DFT results

| formula | space group | case | functional | remark | result |
|---|---|---|---|---|---|
| SrCa₂Au₃ | P4/mmm | (1 1 0) facet, slab thickness = 7.7 Å | HSE06 | - | calculated band gap 0.0 eV |
| Li₂ZrO₃ | Cmmm | (0 1 0) facet, slab thickness = 19.0 Å | r²SCAN | - | surface energy 0.7 J/m2 |
| Sr₄SiGe₃F₄ | Pm | - | HSE06 | - | energy of mixing from SrGeF and SrSiF in the R-3m structure 2.248 meV/atom |
| YMoN₃ | Ama2 | - | HSE06 | - | calculated widest gap near the Fermi level 1.981 eV; calculated gap between filled and empty levels 1.981 eV |
| LiCuAg2Cl4 | I-42m | - | r²SCAN | - | mean electron mass 0.37 m_e |
| SrPt₂GaGe | P4/nmm | neutral strontium-site vacancy (VSr), 30 atoms/cell | r²SCAN | - | mean outward shift of the defect site's first shell of neighbours -0.032 Å; largest shift of a host atom 0.080 Å |
| Pd₅Al₃ | P6₃/mcm | neutral aluminum self-interstitial (Alᵢ), 32-atom simulation cell, Al-rich chemical potentials | MACE-MPA-0 (machine-learned potential) | - | defect formation energy -0.8 eV |
| Sc₆PdSi₂ | P6̄2m | (101̄0) facet, slab thickness = 18.9 Å | HSE06 | - | work function 2.7 eV |
| HfTa₂AlC₂ | P6₃/mmc | germanium substituting for carbon (GeC), 1/16 substitution | r2SCAN+SOC | doubtful: it includes the strain energy of another functional's geometry | substitution energy 4.5 eV |
| Ba₅RhAu₂ | Pbam | - | MS0 | - | density of states within about 0.4 eV of the Fermi level 0.677 states/eV per atom |
| Sc2FeCo3 | - | (10-10) film, about 8 Å thick (on the ordered crystal's own axes), with Zr for the outermost Sc | r²SCAN | - | density of states within about 0.2 eV of the Fermi level 0.781 states/eV per atom; spin polarisation near the Fermi level -23.80 %; largest spin moment on one atom 2.706 μB |
| Cu2CdGeSe4 | Pmn21 | Te substituting for Se (site 3 of 3), 1 in 16 | r²SCAN | - | lattice constant a 8.144 Å; lattice constant b 6.924 Å; lattice constant c 6.649 Å; mean distance from the doped site to its 4 nearest neighbours 2.623 Å; change in volume per atom 1.427 % |